Simulation summary

Ni<sub>3</sub>PtGe<sub>2</sub> (#99); GGA-PBEsol; E<sub>f</sub>: -0.36 eV per atom